Computed values

According to r2SCAN+D4, sinoite (disilicon dinitride oxide) has a Vzz(N) of -4.61 10²¹ V/m², an EFG asymmetry parameter η at N of 0.05 and an upper NQR transition frequency ν_+ of ¹⁴N of 1.735 MHz.